Compound; Symmetry; Functional; Crystallographic density Dx [g/cm³]; Formation energy with respect to competing phases [meV atom⁻¹]; Cohesive energy [eV per atom]
tetragonal ThI₂Br₂; I4̄; r2SCAN+rVV10; 6.01; 26; 4.11